Simulation summary

Ge3C (space group P63mc), (10-10) surface, 12.5 Å film by PBEsol => mean nearest-neighbour distance 2.111 Å, distance between the top and bottom atomic planes of the slab 11.08 Å, shortest interatomic distance 1.855 Å